First-principles data

crystal  functional  remark  result
AlGaSb (50% Al)/InAs heterojunction (substrate: InAs(001))  HSE06 with spin–orbit coupling  -  conduction-band edge of InAs above that of Al₀.₅Ga₀.₅Sb -1.287 eV; valence-band edge of Al₀.₅Ga₀.₅Sb above that of InAs 0.409 eV; computed band gap Eg of Al₀.₅Ga₀.₅Sb 1.177 eV; computed band gap Eg of InAs 0.300 eV
1L MoTe₂/Au(111)  r²SCAN+rVV10  -  ideal work of separation (unrelaxed) 0.784 J m⁻²; interlayer spacing at the contact 2.84 Å; WF of the contact 5.154 eV; VL shift on addition of the two-dimensional layer -0.856 eV
SrMg₂N₂(0001)/AgAlSe₂(103) stack  r²SCAN+rVV10 with HSE06 band edges  -  valence-band edge of SrMg₂N₂ above that of AgAlSe₂ 1.45 eV; conduction-band edge of SrMg₂N₂ above that of AgAlSe₂ 2.08 eV
VSn2 on β-Ga2O3(100)  r2SCAN  -  interfacial energy γ 1.18 J m⁻²
a-SiO₀.₄₄N₁.₀₄ on GaN  r²SCAN with hybrid band edges  a learned potential made the glass  valence band offset (barrier for holes) 0.075 eV
F-43m ZnSe(100) on P21/c ZnAs2(100)  r²SCAN+rVV10  -  work of separation W_sep 0.56 J m⁻²; shortest nearest-neighbor distance across the interface 2.41 Å; dipole-induced potential shift at the interface 0.68 eV
GaAs/Al₀.₅₆₂₅Ga₀.₄₃₇₅As₀.₉₃₇₅Sb₀.₀₆₂₅ heterojunction (substrate: GaAs(001))  HSE06 with spin–orbit coupling  -  conduction-band edge of Al₀.₅₆₂₅Ga₀.₄₃₇₅As₀.₉₃₇₅Sb₀.₀₆₂₅ above that of GaAs 0.296 eV; valence-band edge of GaAs above that of Al₀.₅₆₂₅Ga₀.₄₃₇₅As₀.₉₃₇₅Sb₀.₀₆₂₅ 0.184 eV; computed band gap Eg of GaAs 1.304 eV; computed band gap Eg of Al₀.₅₆₂₅Ga₀.₄₃₇₅As₀.₉₃₇₅Sb₀.₀₆₂₅ 1.784 eV
InAs/In₀.₂₅Al₀.₂₅Ga₀.₅Sb heterojunction (substrate: InAs(001))  HSE06 with spin–orbit coupling  -  conduction-band edge of In₀.₂₅Al₀.₂₅Ga₀.₅Sb above that of InAs 1.098 eV; valence-band edge of InAs above that of In₀.₂₅Al₀.₂₅Ga₀.₅Sb -0.597 eV; computed band gap Eg of InAs 0.300 eV; computed band gap Eg of In₀.₂₅Al₀.₂₅Ga₀.₅Sb 0.801 eV
Pm-3m CsAu(110) on I-42d AgGaS2(101)  r²SCAN+rVV10 with HSE06 band edges  -  valence-band edge of CsAu above that of AgGaS₂ 0.92 eV; conduction-band edge of CsAu above that of AgGaS₂ -0.28 eV
CuAlTe₂(110)/CuGaTe₂(110) stack  r²SCAN+rVV10 with dielectric-dependent hybrid r²SCAN band edges  -  valence-band edge of CuAlTe₂ above that of CuGaTe₂ -0.34 eV
In(101) on PbWO4(001) (scheelite structure)  r²SCAN+rVV10  this method failed a lab check: a work of adhesion's change between two substrates  work of separation W_sep 0.41 J m⁻²; work of adhesion (lesser of the work of separation and twice the metal surface energy) 0.41 J m⁻²; Young–Dupré contact angle 102 °
MgPd(111)/Pd₃P₂S₈(0001)  r²SCAN+rVV10  this method failed a lab check: work of separation  work of separation W_sep 0.45 J m⁻²
amorphous SiO₂/largely crystalline HfO₂ stack with an Sr–Ga oxide layer, 75% Sr and 25% Ga  r2SCAN  a learned potential made the glass  ΔVth -0.777 V; change in thickness on adding the layer 2.360 Å; excess energy per cation over the crystalline oxide -0.849 eV
LaYO₃(110)/Ba₃Nb₂O₈(0001)  r²SCAN+rVV10  -  work of separation W_sep 1.34 J m⁻²; shortest nearest-neighbor distance across the interface 2.49 Å; dipole-induced potential shift at the interface 1.68 eV
ZrTe₅(010)/Mo₂GaC(0001)  r²SCAN+rVV10  -  work of separation W_sep 1.96 J m⁻²; shortest nearest-neighbor distance across the interface 2.60 Å; interfacial contact potential -0.11 eV
P21/m HfS3(001) on P-4m2 CdZnTe2(112) [zincblende (110)]  r²SCAN+rVV10 with HSE06 band edges  -  valence-band edge of HfS₃ above that of CdZnTe₂ -1.29 eV; conduction-band edge of HfS₃ above that of CdZnTe₂ -0.89 eV
1L InSe/Ti(112̄0)  r²SCAN+rVV10 with HSE06 band edges  the sheet didn't stay whole; this method failed a lab check: a barrier's change between two contacts, against spectra  Schottky barrier to the conduction band 0.99 eV; Schottky barrier to the valence band 1.422 eV
TiSb₂(110)/ScPO₄(110)  r²SCAN+rVV10  -  shortest nearest-neighbor distance across the interface 2.15 Å; dipole-induced potential shift at the interface 0.34 eV
a-Sc₀.₈B₀.₂O₁.₅ on GaN  dielectric-dependent PBE0  a learned potential made the glass  computed band gap of the dielectric 6.431 eV
ZrSiO₄(110)/BaAgSb(101̄0)  r²SCAN+rVV10  -  work of separation W_sep 0.35 J m⁻²; shortest nearest-neighbor distance across the interface 2.31 Å; dipole-induced potential shift at the interface 0.24 eV
Pnma YF3(101) on Pm-3m NiAl(111)  r²SCAN+rVV10  this method missed its lab check  total (electronic + ionic) out-of-plane dielectric constant of the film 12.0
crystalline Nb₃TaN₄ gate on a-Al₂O₃, with 2 interfacial O atoms per nm²  r²SCAN with HSE06 band edges  a learned potential made the glass; doubtful  Schottky barrier to the valence band 3.897 eV
amorphous B1O1.09N0.27 on 4H-SiC  dielectric-dependent PBE0  a learned potential made the glass  computed band gap of the dielectric 8.368 eV
Fm-3m HfO2(110) on I41/a CaMoO4(001)  r²SCAN+rVV10 with HSE06 band edges  -  valence-band edge of HfO₂ above that of CaMoO₄ 1.31 eV; conduction-band edge of HfO₂ above that of CaMoO₄ 1.92 eV
CuAlTe₂(110)/AlSb(110) stack  r²SCAN+rVV10 with HSE06 band edges  -  valence-band edge of CuAlTe₂ above that of AlSb -0.28 eV
ferroelectric orthorhombic HfO₂(110)/HfS₃(001)  r²SCAN+rVV10  -  work of separation W_sep 0.62 J m⁻²; shortest nearest-neighbor distance across the interface 2.88 Å; dipole-induced potential shift at the interface 0.61 eV
Sn(100) on LaPO4(010) (monazite structure)  r²SCAN+rVV10  this method failed a lab check: a work of adhesion's change between two substrates  work of separation W_sep 0.37 J m⁻²; work of adhesion (lesser of the work of separation and twice the metal surface energy) 0.37 J m⁻²; Young–Dupré contact angle 112 °
AlF₃(0001)/hexagonal MoTe₂(0001) stack  r²SCAN+rVV10 with HSE06 band edges  -  valence-band edge of AlF₃ above that of MoTe₂ -9.37 eV; conduction-band edge of AlF₃ above that of MoTe₂ 0.17 eV
Ir₃Sb gate on a-HfO₂  r²SCAN with HSE06 band edges  a learned potential made the glass; doubtful  Schottky barrier to the valence band 3.088 eV
P21/m ZrTe3(10-1) on Cmce P(010)  r²SCAN+rVV10  -  shortest nearest-neighbor distance across the interface 3.19 Å; dipole-induced potential shift at the interface 0.11 eV
Fd-3m Si(110) on F-43m ScNiBi(110)  r²SCAN+rVV10 with HSE06 band edges  -  valence-band edge of Si above that of ScNiBi -0.51 eV; conduction-band edge of Si above that of ScNiBi 0.40 eV
LaGaO₃(100)/BP(110) stack  r²SCAN+rVV10 with HSE06 band edges  -  valence-band edge of LaGaO₃ above that of BP -2.98 eV; conduction-band edge of LaGaO₃ above that of BP 0.57 eV